{"compound": "ZnGa2GeN4", "space_group": "I-42m", "method": "HSE06 with spin-orbit coupling where it matters, at 300 K", "conduction-band DOS effective mass from HSE06 [m0]": 0.20}
{"compound": "Bi2O2ICl", "space_group": "Pmma", "method": "r2SCAN+rVV10", "shear elastic modulus [GPa]": 16, "elastic modulus [GPa]": 41}
{"compound": "hafnium copper silicide Hf₃Cu₄Si₂", "space_group": "No. 189", "method": "r2SCAN", "E_f [eV per atom]": -0.53}
{"compound": "Rh2Ir", "space_group": "Pnma", "method": "HSE06", "net magnetic moment μ [μB per atom]": 0.00}
{"compound": "Be₂SiC₂", "space_group": "No. 186", "method": "r2SCAN", "shear elastic modulus [GPa]": 144, "elastic modulus [GPa]": 343}
{"compound": "cesium potassium tin phosphide Cs₃K₂SnP₃", "space_group": "No. 14", "method": "r2SCAN+rVV10", "net magnetic moment μ [μB per atom]": 0.00}
{"compound": "tungsten boride WB₄", "space_group": "No. 194", "method": "r2SCAN", "E_f [eV per atom]": -0.24}
{"compound": "Sc6CrS8", "space_group": "I4/mmm", "method": "r2SCAN, for the best-conducting or the mean polarisation", "remark": "above a zero of ε1 at 2.02 eV that is too damped to count", "energy ħω_pl of the lowest plasma resonance (highest-conductivity or mean polarisation) [eV]": 19.62}
{"compound": "Pt7Al3O6", "space_group": "P-3m1", "system": "(01-12) surface", "method": "r2SCAN", "surface energy [J/m2]": 1.65}
{"compound": "GaSCl", "space_group": "No. 61", "method": "HSE06", "E_f [eV per atom]": -1.02}
{"compound": "Cu3SiO4", "space_group": "I-42m", "method": "r2SCAN+U", "site magnetic moment (max.) [μ_B]": 0.55, "magnetic polarization J [T]": 0.00, "ferromagnetic stabilization energy relative to the lowest competing magnetic order [meV per magnetic atom]": -4}
{"compound": "Er7In9O24", "space_group": "R-3", "method": "HSE06", "remark": "4f levels left out", "theoretical Eg^dir [eV]": 3.59, "theoretical Eg^SOC [eV]": 3.52}
{"compound": "lead titanium tin oxide PbTi₂SnO₆", "space_group": "No. 160", "system": "(011̄2)-oriented surface", "method": "r2SCAN", "remark": "may be polar", "surface energy [J/m2]": 0.94}
{"compound": "sodium bismuth niobium oxide Na₂BiNbO₆", "space_group": "No. 14", "method": "G0W0 with spin-orbit coupling", "theoretical energy gap [eV]": 2.91}
{"compound": "KSb₂Se₄", "space_group": "No. 2", "method": "strained cells' stresses (r2SCAN+rVV10)", "longitudinal elastic constant supplied to AMSET [GPa]": 33}
{"compound": "intermetallic CeFeCo₃Cu", "space_group": "No. 187", "method": "r2SCAN", "site magnetic moment (max.) [μ_B]": 2.71, "magnetic polarization J [T]": 0.81, "absolute value of the spin polarization at EF [%]": 67}
{"compound": "intermetallic LiLaMg₂", "space_group": "No. 216", "method": "a learned potential, at 300 K with vibrations, on a structure that the potential relaxed and DFT didn't", "volume at 300 K from a machine-learned potential including vibrational effects [Å³/atom]": 25.75}
{"compound": "cesium rhodium telluride CsRhTe₂", "space_group": "No. 194", "method": "HSE06", "theoretical Eg^dir [eV]": 1.26}
{"compound": "nickel vanadium oxide NiV₂O₆", "space_group": "No. 15", "method": "r2SCAN+U", "ρ_calc [g/cm^3]": 3.61, "decomposition energy (negative if stable) [meV/atom]": 1}
{"compound": "Ho4CSe3", "space_group": "Cmmm", "system": "(201) surface", "method": "r2SCAN", "work function φ [eV]": 2.59}
{"compound": "lithium calcium nickel oxide LiCa₃Ni₈O₁₆", "space_group": "No. 1", "method": "r2SCAN", "site magnetic moment (max.) [μ_B]": 1.25, "magnetic polarization J [T]": 0.31, "absolute value of the spin polarization at EF [%]": 100, "ferromagnetic stabilization energy relative to the lowest competing magnetic order [meV per magnetic atom]": 8}
{"compound": "In4Se3S", "space_group": "P63mc", "method": "r2SCAN+rVV10", "r2SCAN-BTE κl ∥ a at 300 K [W m⁻¹ K⁻¹]": 11.09, "lattice thermal conductivity along the b axis at 300 K (BTE, r2SCAN) [W m⁻¹ K⁻¹]": 11.09, "c-axis phonon thermal conductivity κph at T = 300 K (Boltzmann transport equation, r²SCAN meta-GGA) [W m⁻¹ K⁻¹]": 0.85, "Λ at κ_cum/κL = 0.5 (r2SCAN phonon BTE, 300 K) [nm]": 79.9, "direction-averaged phonon thermal conductivity of the isotopically pure crystal at 300 K from the Boltzmann transport equation with r2SCAN [W m⁻¹ K⁻¹]": 7.82, "four-phonon scattering fraction for heat-carrying modes at 300 K from the Boltzmann transport equation with r2SCAN [%]": 15.0}
{"compound": "potassium thulium oxide KTmO₂", "space_group": "No. 194", "method": "HSE06", "remark": "4f levels left out", "theoretical Eg^dir [eV]": 5.62}
{"compound": "Lu₅AlTeO₁₂", "space_group": "No. 5", "method": "HSE06", "cell volume per atom [Å³/atom]": 12.3}